First-principles data

gaseous H2S2⁻, doublet, anion of: disulfane
functional: ωB97X-D3(BJ)
Hirshfeld charge on each SH group: -0.50 e
Hirshfeld spin population on each SH group: 0.50